formula & space group & method & ΔH_f [eV/atom] \\
\hline
tetragonal AgLiZnGeTe4 & I-4, tetragonal & PET-OMAD-S (machine-learned potential) & -0.3 \\